First-principles data

DFT-r2SCAN predicts that Bi<sub>2</sub>Ga<sub>6</sub>Rh<sub>8</sub>Ba in P4/mmm has an energy relative to competing phases of 2 meV atom⁻¹ and a Fermi-level density of states of 0.30 per eV per atom. DFT-r2SCAN predicts that Pd<sub>5</sub>Ni<sub>6</sub>W<sub>4</sub> in Immm (remark: with spin-orbit coupling) has an energy relative to competing phases of 63 meV atom⁻¹. DFT-r2SCAN gives PtIr<sub>2</sub>W<sub>8</sub>C<sub>7</sub> in P-6m2 (remark: with spin-orbit coupling) an energy relative to competing phases of 71 meV atom⁻¹. r²SCAN+rVV10 predicts that TlBaCaY(C<sub>2</sub>O<sub>4</sub>)<sub>4</sub>·8H<sub>2</sub>O in I-4 has an energy relative to competing phases of 37 meV atom⁻¹. DFT-r2SCAN gives MnRuGa2 in I4/mmm an energy relative to competing phases of 41 meV atom⁻¹ and a Fermi-level density of states of 0.28 per eV per atom. r²SCAN+rVV10 gives Al<sub>7</sub>O<sub>2</sub> in P-3m1 an energy relative to competing phases of 98 meV atom⁻¹ and a Fermi-level density of states of 0.27 per eV per atom. DFT-r2SCAN predicts that BiYSr<sub>4</sub>Se<sub>4</sub> in I4/m has an energy relative to competing phases of 60 meV atom⁻¹. DFT-r2SCAN predicts that ZnRh<sub>2</sub>MnSb in P4/nmm has an energy relative to competing phases of 26 meV atom⁻¹ and a Fermi-level density of states of 0.37 per eV per atom.